Simulation summary

surface obtained by adding 8.4 O atoms per nm² to the bare (100) face of TiN, recoil ejection of N from the surface, momentum imparted along the outward normal to N lying 2.26 Å below the uppermost atom and held to the surface by 3 N-Ti bonds, 0.71 nm² surface cell at 0 K
functional: DFT-r2SCAN
mean d_N-Ti to the surface prior to the kick: 1.92 Å
pre-kick Bader charge of the kicked N: -1.33 e
mean partial charge from Bader analysis on the titanium attached to it before momentum transfer: 1.92 e